Y3Ru2Sn in P4/mmm by WC → near-Fermi-level density of states (DOS, window half-width ≈ 0.2 eV) 0.447 states/eV per atom
tetragonal zinc indium selenide in P-42m, No. 111 by PBEsol+D3(BJ) → effective mass of electrons 0.12 m_e
tetragonal MnFe<sub>3</sub>Ni<sub>12</sub> in P4/mmm, No. 123 by r²SCAN → heat of formation -0.16 eV/atom
tetragonal FePt<sub>5</sub> in P4/mmm, No. 123, moments aligned ↑↑↓ by TM → near-Fermi-level density of states (DOS, window half-width ≈ 0.4 eV) 1.210 states/eV per atom, spin polarization P close to the Fermi level -1.57 %, largest local magnetic moment (spin contribution) 3.043 μB, ΔE vs. the FM-start solution 89.92 meV per Fe atom
tetragonal dilead molybdate in I4mm, No. 107 by QSGW → calculated lowest direct band-gap energy E<sub>dir</sub> 4.758 eV
MnFe3Co3Pt in P4mm, -2% biaxial strain in the (001) plane by PBEsol (remark: not the ground state; doubtful) → magneto-crystalline anisotropy energy per atom (positive values indicate an easy axis) 0.553 meV per atom, K<sub>MCA</sub> (> 0 for an easy axis) 7.775 MJ/m³
monoclinic Ir<sub>6</sub>Cu<sub>3</sub>AlIn<sub>2</sub> in C2/m, No. 12 by r²SCAN → frequency of the lowest Γ-point optical mode (negative values denote imaginary frequencies) 34.78 cm^-1
rhombohedral Sr<sub>2</sub>LaTaO<sub>6</sub> in R-3, No. 148 by SevenNet-l3i5 (machine-learned potential) → stiffness matrix element C44 39.26 GPa, Poisson's ratio (Hill) 0.323, isotropic aggregate V<sub>P</sub> 5.307 km/s, speed of sound (shear waves, polycrystal) 2.713 km/s, Debye temperature (elastic) 362.3 K
rhombohedral Au<sub>2</sub>Pb<sub>5</sub> in R-3m, No. 166 by HISS+SOC → calculated energy gap 0.00 eV
rhombohedral Fe<sub>3</sub>Ge<sub>2</sub> in R-3m, No. 166, parallel spins by TASK → magnetic moment 1.39 μB per atom; vs lab value: Fe1.5Ge (alloy, Ni2In type, P63/mmc): saturation moment per atom = 0.84 μB
Ti2ZrSeTe5 in P3m1 by rev-vdW-DF2 → average volume per atom 26.7 Å³ per atom
trigonal Ca<sub>3</sub>Sc<sub>3</sub>Si<sub>2</sub>TaO<sub>14</sub> in P321, No. 150 by HSE06 → density ρ 3.947 g/cc, nearest-neighbor distance averaged over all atoms 1.880 angstrom, lattice constant a 8.189 angstrom, c-axis length 5.189 angstrom, mean distance between the scandium site and the 4 closest atoms 2.016 angstrom
monoclinic HfTi<sub>2</sub>O<sub>6</sub> in C2/m, No. 12 by SevenNet-l3i5 (machine-learned potential) → modulus of rigidity (Hill average) 62.36 GPa, VRH Young's modulus 163.1 GPa, Poisson's ratio (Hill) 0.307, isotropic aggregate V<sub>P</sub> 6.185 km/s, speed of sound (shear waves, polycrystal) 3.261 km/s, Debye temperature (elastic) 478.8 K
Zr5Ru4Co in P4/mmm by r²SCAN (remark: doubtful) → near-Fermi-level density of states (DOS, window half-width ≈ 0.2 eV) 0.423 states/eV per atom
trigonal Nb<sub>3</sub>WAl<sub>2</sub>C<sub>2</sub> in P3m1, No. 156 by r²SCAN → density ρ 7.907 g/cc, nearest-neighbor distance averaged over all atoms 2.325 angstrom, lattice constant a 3.083 angstrom, c-axis length 13.79 angstrom, mean distance between the tungsten site and the 3 closest atoms 2.118 angstrom
CaTiP2O8 in C2/m, +1.2% biaxial strain in the (100) plane by r²SCAN → energy at which optical absorption first reaches 10 per micrometre 3.481 eV, spectral reflectance at 589 nm 10.74 %, refractive index at 589 nm 1.975, extinction coefficient k at 589 nm 0.000, refractive index at 193 nm 1.690, extinction coefficient k at 193 nm 0.436